DFT results

| Formula | Case | Theory | Remark | Result |
|---|---|---|---|---|
| amorphous InGaZnO4 (cooled at 270 K/ps) | O atom (bonded to 3 In; 3.15 Å from the defect) at an O vacancy (charge +2; the missing O was bonded to 1 In, 1 Ga and 1 Zn; nearest metals In at 1.9 Å, Zn at 2.0 Å, Ga at 2.5 Å, Ga at 3.1 Å and Ga at 3.3 Å) | DFT (r2SCAN) | such values missed their lab check; a learned potential made the glass | NQCC C_Q for ¹⁷O 3.74 MHz; quadrupolar asymmetry parameter η_Q 0.88 |
| amorphous Ga₂O₃ (a-Ga₂O₃) | O atom (bonded to 4 Ga; 2.58 Å from the defect) at interstitial H (charge -1; as H on metal; nearest metals Ga at 1.5 Å, Ga at 1.9 Å, Ga at 2.9 Å, Ga at 3.2 Å and Ga at 3.3 Å) | HSE06 on r²SCAN geometries | such values missed their lab check; a learned potential made the glass; usually not the lowest form at this charge | NQCC C_Q for ¹⁷O -2.38 MHz |
| amorphous multicomponent oxide with In, Ga and Zn cations in a mole ratio of 4:1:1 | O atom (bonded to 3 In; 2.68 Å from the defect) at an O vacancy (charge 0; the missing O was bonded to 3 In; nearest metals In at 1.5 Å, In at 1.9 Å, In at 2.9 Å, In at 3.5 Å and In at 3.7 Å) | HSE06 on r²SCAN geometries | such values missed their lab check; a learned potential made the glass; the structure isn't a minimum in HSE06 | NQCC C_Q for ¹⁷O 4.85 MHz |
| amorphous In-Zn-O with In:Zn = 2:1 | O atom (bonded to 2 In and 2 Zn at 1.95 to 2.21 Å), undefected host, quenched structure no. 1 | LAK on r²SCAN geometries | such values missed their lab check; a learned potential made the glass; the sign means little, as η is near 1 | NQCC C_Q for ¹⁷O 1.35 MHz |
| amorphous Ga-Zn-O with Ga:Zn = 1:5 | O atom (bonded to 1 Ga and 3 Zn at 1.85 to 2.07 Å), undefected host, quenched structure no. 2 | DFT (r2SCAN) | such values missed their lab check; a learned potential made the glass | NQCC C_Q for ¹⁷O -3.37 MHz; quadrupolar asymmetry parameter η_Q 0.87 |
| amorphous multicomponent oxide with In, Ga and Zn cations in a mole ratio of 5:1:3 | O atom (bonded to 4 In; 3.83 Å from the defect) at interstitial H (charge -1; as a hydroxyl; nearest metals Zn at 2.3 Å, Zn at 2.6 Å, Zn at 2.6 Å, In at 2.7 Å and Ga at 3.0 Å) | LAK on r²SCAN geometries | such values missed their lab check; a learned potential made the glass; it may ionize in a larger cell; metals trap two of the electrons, and in HSE06 such forms are almost never as stable as charge +1 | NQCC C_Q for ¹⁷O 1.93 MHz |
| amorphous In-Ga-O with In:Ga = 1:5 | O atom (bonded to 3 Ga; 2.72 Å from the defect) at an O vacancy (charge +2; the missing O was bonded to 4 Ga; nearest metals Ga at 2.2 Å, Ga at 2.2 Å, Ga at 2.5 Å, Ga at 2.7 Å and Ga at 3.5 Å) | LAK on r²SCAN geometries | such values missed their lab check; a learned potential made the glass | NQCC C_Q for ¹⁷O 5.49 MHz |
| amorphous In-Zn oxide (In:Zn = 1:1) | O atom (bonded to 3 In and 1 Zn; to 2 In and 1 Zn without the defect; 2.98 Å from the defect) at interstitial H (charge -1; as a hydroxyl; nearest metals In at 2.7 Å, In at 2.7 Å, In at 2.9 Å, In at 3.1 Å and Zn at 3.1 Å) | HSE06 on r²SCAN geometries | such values missed their lab check; a learned potential made the glass; it may ionize in a larger cell; metals trap two of the electrons, and in HSE06 such forms are almost never as stable as charge +1; includes a lasting rearrangement of the glass | NQCC C_Q for ¹⁷O 3.87 MHz |
| amorphous Ga-Zn-O with Ga:Zn = 5:1 | O atom (bonded to 3 Ga; 3.44 Å from the defect) at an O vacancy holding one H (charge -1; as H on metal; the missing O was bonded to 3 Ga; nearest metals Ga at 1.6 Å, Ga at 1.8 Å, Ga at 2.1 Å, Ga at 3.4 Å and Ga at 3.4 Å) | HSE06 on r²SCAN geometries | such values missed their lab check; a learned potential made the glass; metals trap two of the electrons, and in HSE06 such forms are almost never as stable as charge +1 | NQCC C_Q for ¹⁷O 6.14 MHz |
| amorphous In-Zn-O with In:Zn = 1:5 | O atom (bonded to 1 In and 3 Zn; 3.18 Å from the defect) at interstitial H (charge -1; as a hydroxyl; nearest metals Zn at 2.3 Å, Zn at 2.3 Å, In at 2.5 Å, Zn at 2.6 Å and Zn at 2.6 Å) | HSE06 on r²SCAN geometries | such values missed their lab check; a learned potential made the glass; it may ionize in a larger cell; metals trap two of the electrons, and in HSE06 such forms are almost never as stable as charge +1; includes a lasting rearrangement of the glass | NQCC C_Q for ¹⁷O 2.59 MHz |
| amorphous In-Ga-O with In:Ga = 1:2 | O atom (bonded to 1 In and 3 Ga; to 3 Ga without the defect; 3.74 Å from the defect) at an O vacancy (charge 0; the missing O was bonded to 1 In and 2 Ga; nearest metals Ga at 1.4 Å, Ga at 2.0 Å, In at 2.1 Å, Ga at 3.4 Å and Ga at 3.4 Å) | HSE06 on r²SCAN geometries | such values missed their lab check; a learned potential made the glass | NQCC C_Q for ¹⁷O 2.52 MHz |
| amorphous multicomponent oxide with In, Ga and Zn cations in a mole ratio of 1:2:1 | O atom (bonded to 1 In, 1 Ga and 2 Zn; 3.14 Å from the defect) at interstitial H (charge -1; as H on metal; nearest metals Zn at 1.7 Å, Ga at 1.9 Å, Zn at 2.6 Å, Ga at 2.9 Å and In at 3.0 Å) | LAK on r²SCAN geometries | such values missed their lab check; a learned potential made the glass; usually not the lowest form at this charge; includes a lasting rearrangement of the glass | NQCC C_Q for ¹⁷O 2.14 MHz |